First-principles data

WSi3O8 (space group Immm) | RPA@r2SCAN | heat of formation: -2.49 eV/atom
Rh₂Sb (space group Pnma) | HSE06 (remark: doubtful: it includes the strain energy of another functional's geometry) | heat of formation: -0.59 eV/atom
La6As2SbBi2P (space group C2/m) | BEEF-vdW (remark: doubtful: it includes the strain energy of another functional's geometry) | heat of formation: -1.31 eV/atom
HfTi₂Si₂ (space group P4/mbm) | LDA (remark: doubtful: it includes the strain energy of another functional's geometry) | heat of formation: -0.81 eV/atom
In₂GeSTe₂ (space group P3m1) | HSE06 (remark: doubtful: it includes the strain energy of another functional's geometry) | heat of formation: -0.21 eV/atom
GeS₂ (space group P2₁/c) | PBEsol+D3(BJ) (remark: doubtful: it includes the strain energy of another functional's geometry) | heat of formation: -0.42 eV/atom; vs expt.: GeS2 (phase not stated): formation enthalpy -125.4 kJ/mol (298 K)
dreyerite (BiVO₄) | rev-vdW-DF2 (remark: doubtful: it includes the strain energy of another functional's geometry) | heat of formation: -2.12 eV/atom
Ba₂FeBiO₆ (space group Fm3̄m) | HSE06 (remark: not the ground state; doubtful: it includes the strain energy of another functional's geometry) | heat of formation: -1.83 eV/atom
Cd₅ZnS₄Te₂ (space group Pmm2) | PET-OMat-S (machine-learned potential) | heat of formation: -0.57 eV/atom
Rh₃Cu₄ (space group I4/mmm) | PET-OMat-S (machine-learned potential) | heat of formation: 0.05 eV/atom
Y₃Sc₂InN₆ (space group C2/m) | LDA (remark: doubtful: it includes the strain energy of another functional's geometry) | heat of formation: -1.81 eV/atom
TiTa₂NbMo₄ (space group R3̄m) | MACE-MPA-0 (machine-learned potential) | heat of formation: -0.14 eV/atom
TaRhCuGa (space group F-43m) | SevenNet-l3i5+D3(BJ) (machine-learned potential) | heat of formation: -0.36 eV/atom
YInBi₂ (space group P4/mmm) | OFR2 (remark: doubtful: it includes the strain energy of another functional's geometry) | heat of formation: -0.45 eV/atom
Au₈Sn (space group I4/mmm) | OFR2 (remark: doubtful: it includes the strain energy of another functional's geometry) | heat of formation: 0.00 eV/atom
SrMnPdAs₂ (space group I4̄m2) | r2SCAN | heat of formation: -0.85 eV/atom
Ru₂Ni₃Al₅ (space group Cmmm) | r2SCAN+rVV10 (remark: doubtful: it includes the strain energy of another functional's geometry) | heat of formation: -0.71 eV/atom
NbV₇W₆ (space group Pm) | PET-MAD-S 1.6 (machine-learned potential) | heat of formation: -0.10 eV/atom
NiGa₃ (space group P4₂/mnm) | SCAN+rVV10 (remark: doubtful: it includes the strain energy of another functional's geometry) | heat of formation: -0.20 eV/atom
BaYAgTe3 (space group Cmcm) | SCAN (remark: doubtful: it includes the strain energy of another functional's geometry) | heat of formation: -1.43 eV/atom
Zr₈CrFe₂Pt (space group C222) | optPBE-vdW (remark: doubtful: it includes the strain energy of another functional's geometry) | heat of formation: -0.22 eV/atom
ordered Sc₀.₆₂₅In₀.₃₇₅N (space group P4mm) | PBEsol | heat of formation: -1.19 eV/atom
TaTi₃V₆Cu₂ (space group R3m) | HSE06 | heat of formation: 0.05 eV/atom
CdSnHg2Se4 (space group Pmn21) | N12 (remark: doubtful: it includes the strain energy of another functional's geometry) | heat of formation: -0.24 eV/atom